Computed values

According to r2SCAN+U+rVV10, NaTl3Mn2Cl9 [P-3m1] has a local magnetic moment on Mn of 4.15 μ_B.
At the r2SCAN+rVV10 level, La4AsTe3 [Cmmm] shows a nearest-neighbour La–As distance of 3.04 Å and a nearest-neighbour La–Te distance of 3.20 Å.
According to DFT (r2SCAN), ordoñezite (ZnSb2O6) has a formation energy per atom of -1.60 eV/atom.
At the DFT (r2SCAN) level, Hf2Ti3Cu2 [R3m] shows a bulk modulus B_0 of 124 GPa.